Computed values

PBEsol run on La₂NiAs in Pnma, no. 62 finished: N(E) within ~0.4 eV of EF = 0.778 states/eV per atom, arithmetic mean of the Voigt and Reuss shear moduli = 31.08 GPa, Young's modulus E in the Hill approximation = 80.87 GPa, VRH Poisson's ratio = 0.301, aggregate compressional wave velocity VP = 3.890 km/s, transverse wave speed cT in a polycrystalline solid = 2.075 km/s
HSEsol run on Co₂ZrSi₂ in I4/mmm, no. 139 finished: theoretical Eg = 0.00 eV